EtSH adsorbed on Pt(111), with a quarter layer of O in fcc hollows (2×2), coverage 0.94 per nm², intact | rev-vdW-DF2 | shortest bond from adsorbate S to surface Pt 2.34 Å